{"formula": "β-gallium oxide", "case": "Li-N pair (Li_Ga–N_O), charge +2, spin 1/2, on the Ga site with 4 O at a mean 1.84 Å and the O site with 3 Ga at a mean 1.87 Å, about C1 symmetry, nucleus: O with 1 N at 1.33 Å and 2 Ga at 2.17 to 2.22 Å, 1.33 Å from the atom with the most spin", "xc": "PBEsol on HSE06 geometries", "isotropic ¹⁷O hyperfine coupling a [MHz]": -19.1, "axial ¹⁷O hyperfine coupling b (A∥ = a + 2b) [MHz]": -31.3, "quadrupole coupling eQVzz/h of ¹⁷O [MHz]": -12.0, "net spin on the atom (in its Voronoi cell) [electrons]": 0.184}
{"formula": "sapphire (alumina)", "case": "Ru interstitial defect, charge 0, spin 1, about S6 symmetry, nucleus: O with 4 Al at 1.86 to 2.13 Å and 1 Ru at 2.22 Å, 2.22 Å from the atom with the most spin, mean of 6 alike", "xc": "PBEsol on HSE06 geometries", "remark": "the ground state is unsure", "isotropic ¹⁷O hyperfine coupling a [MHz]": -37.7, "axial ¹⁷O hyperfine coupling b (A∥ = a + 2b) [MHz]": -6.05, "quadrupole coupling eQVzz/h of ¹⁷O [MHz]": -1.33, "net spin on the atom (in its Voronoi cell) [electrons]": 0.075}
{"formula": "monoclinic HfO2", "sg": "P21/c", "case": "C on O's site next to Ta on Hf's site, charge +2, spin 1/2, on the O site with 3 Hf at a mean 2.08 Å, about C1 symmetry, nucleus: O with 3 Hf at 2.05 to 2.10 Å, 2.8 Å from the atom with the most spin", "xc": "r2SCAN on HSE06 geometries", "remark": "in a test radical the isotropic part was over 25% off the all-electron value", "isotropic ¹⁷O hyperfine coupling a [MHz]": -9.36, "axial ¹⁷O hyperfine coupling b (A∥ = a + 2b) [MHz]": -3.48}
{"formula": "cubic yttrium oxide", "case": "Al-Al pair (Al_Y–Al_Y), charge +1, spin 1/2, on the Y site with 6 O at a mean 2.28 Å and the Y site with 6 O at a mean 2.28 Å, about C1 symmetry, nucleus: O with 1 Al at 1.82 Å and 2 Y at 2.33 to 2.35 Å, 2.84 Å from the atom with the most spin", "xc": "HSE", "remark": "a lower, rearranged state exists", "isotropic ¹⁷O hyperfine coupling a [MHz]": -11.3, "axial ¹⁷O hyperfine coupling b (A∥ = a + 2b) [MHz]": -12.2, "quadrupole coupling eQVzz/h of ¹⁷O [MHz]": -2.36, "field-gradient asymmetry η": 0.26, "net spin on the atom (in its Voronoi cell) [electrons]": 0.070, "net s spin on the atom (in its PAW sphere) [electrons]": 0.002}
{"formula": "monoclinic zirconia", "case": "C-Sc pair (C_O–Sc_Zr), charge 0, spin 1/2, on the O site with 3 Zr at a mean 2.09 Å, about C1 symmetry, nucleus: O with 1 C at 1.41 Å, 1 Sc at 2.12 Å and 2 Zr at 2.14 to 2.76 Å, 1.41 Å from the atom with the most spin", "xc": "r2SCAN on HSE06 geometries", "remark": "this charge is never the stable one; in a test radical the isotropic part was over 25% off the all-electron value", "isotropic ¹⁷O hyperfine coupling a [MHz]": -18.9, "axial ¹⁷O hyperfine coupling b (A∥ = a + 2b) [MHz]": -14.1}
{"formula": "MgO", "sg": "Fm-3m", "case": "Li on Mg's site next to Sc on Mg's site, charge +1, spin 1/2, about Cs symmetry, nucleus: O with 5 Mg at 2.14 to 2.21 Å and 1 Li at 2.32 Å, with the most spin", "xc": "PBEsol on HSE06 geometries", "remark": "HSE06, which gave the structure, may spread the hole too far", "isotropic ¹⁷O hyperfine coupling a [MHz]": -12.5, "axial ¹⁷O hyperfine coupling b (A∥ = a + 2b) [MHz]": -47.6, "quadrupole coupling eQVzz/h of ¹⁷O [MHz]": -5.78, "net spin on the atom (in its Voronoi cell) [electrons]": 0.323}
{"formula": "hafnon (hafnium silicate)", "case": "Al-Ti pair (Al_Si–Ti_Hf), charge +1, spin 1, about C1 symmetry, nucleus: O with 1 Si at 1.62 Å and 2 Hf at 2.11 to 2.35 Å, 2.71 Å from the atom with the most spin", "xc": "r2SCAN on HSE06 geometries", "remark": "in a test radical the isotropic part was over 25% off the all-electron value", "isotropic ¹⁷O hyperfine coupling a [MHz]": -4.37, "axial ¹⁷O hyperfine coupling b (A∥ = a + 2b) [MHz]": -4.84}
{"formula": "HfZrO4 (HZO)", "sg": "Pc", "case": "F-Mg pair (F_O–Mg_Hf), polar orthorhombic phase, Hf and Zr in alternate (001) planes, charge 0, spin 1/2, on the O site with 1 Hf and 2 Zr at a mean 2.11 Å, about C1 symmetry, nucleus: O with 2 Hf at 2.02 to 2.21 Å and 1 Zr at 2.17 Å, 2.6 Å from the atom with the most spin", "xc": "PBEsol on HSE06 geometries", "remark": "this charge is never the stable one", "isotropic ¹⁷O hyperfine coupling a [MHz]": -9.90, "axial ¹⁷O hyperfine coupling b (A∥ = a + 2b) [MHz]": -18.0, "quadrupole coupling eQVzz/h of ¹⁷O [MHz]": 1.67, "net spin on the atom (in its Voronoi cell) [electrons]": 0.114}